Simulation summary

When a neutral vacant Mg site (Va_Mg) (site 3 of 3) in orthorhombic ordered Mg0.75Zn0.25F2 [Pmmm, orthorhombic] (36-atom simulation cell) is calculated with r2SCAN0 (remark: doubtful), the cell spin magnetic moment is 2 μ_B.
We ran DFT (PBEsol) on orthorhombic TiSi [Cmmm, orthorhombic] and found that its electronic DOS in a window of about ±0.2 eV centered on the Fermi energy is 0.537 states/eV per atom.
When orthorhombic ordered Ge0.7Sn0.3 [Imm2, orthorhombic] is calculated with DFT (PBEsol), the cell volume per atom is 26.1 Å3/atom.
When the (100) surface plane of monoclinic Pb3S2Se [C2/m, monoclinic] (6.4 Å thin film) is calculated with DFT (PBE), the mean nearest-neighbour distance is 2.740 Å, the slab thickness d between the centres of the outermost atoms is 4.327 Å and the minimum interatomic distance is 2.562 Å.
We ran r2SCAN meta-GGA on the (110) surface plane of FeNbSb half-Heusler (4.2 Å thin film) (remark: doubtful) and found that its ionization potential is 4.14 eV.
We ran DFT-LDA on Si at the P position (Si_P) (next to 4 Ga) in tetragonal ordered Ga0.75Al0.25P [P-4m2, tetragonal] (1 of 16 replaced) (remark: doubtful: it includes the strain energy of another functional's geometry) and found that its substitution energy is 1.76 eV.
When the (100) surface plane of orthorhombic ZnCl2 [Pna21, orthorhombic] (12.8 Å thin film) is calculated with PET-OMat-S+D3(BJ) (machine-learned potential), the E_surf is 0.39 J/m^2.
We ran PET-MAD-S 1.6 (machine-learned potential) on ZrTiSi2 [Pmn21] (remark: without LO-TO splitting) and found that its maximum zone-center phonon frequency (no LO-TO splitting) is 418 cm^-1.